* Al(NMe2)3 adsorbed on bare Ru(0001), molecular adsorbate, areal density 0.99 nm⁻²: r2SCAN+rVV10 deformation energy of the surface 0.41 eV, energy cost of distorting the adsorbate from its free geometry to its adsorbed geometry 1.52 eV, interaction energy between the deformed adsorbate and the deformed surface -5.70 eV, non-local van der Waals contribution to the adsorption energy -1.24 eV
* Mo(C6H6)2 on unpassivated Cu2O(111), molecular adsorbate, areal density 0.81 nm⁻²: r2SCAN+rVV10 (remark: at best metastable, as a reacted form is lower in r2SCAN+rVV10) deformation energy of the surface 0.46 eV, energy cost of distorting the adsorbate from its free geometry to its adsorbed geometry 0.12 eV, interaction energy between the deformed adsorbate and the deformed surface -1.95 eV, non-local van der Waals contribution to the adsorption energy -0.59 eV
* Mo(NtBu)2(NMe2)2 adsorbed on TiN(111), with a full layer of NH in the places of the next N, molecular adsorbate, areal density 0.68 nm⁻²: r2SCAN+rVV10 (remark: an idealized termination) deformation energy of the surface 0.04 eV, energy cost of distorting the adsorbate from its free geometry to its adsorbed geometry 0.08 eV, interaction energy between the deformed adsorbate and the deformed surface -1.07 eV, non-local van der Waals contribution to the adsorption energy -0.82 eV
* Mo(NMe2)4 adsorbed on Si(100)-(2×1), with one Cl on each dimer atom, molecular adsorbate, areal density 0.85 nm⁻²: r2SCAN+rVV10 (remark: the gap nearly closes, so it's sensitive to the cell and method) deformation energy of the surface 0.05 eV, energy cost of distorting the adsorbate from its free geometry to its adsorbed geometry 0.04 eV, interaction energy between the deformed adsorbate and the deformed surface -1.16 eV, non-local van der Waals contribution to the adsorption energy -0.47 eV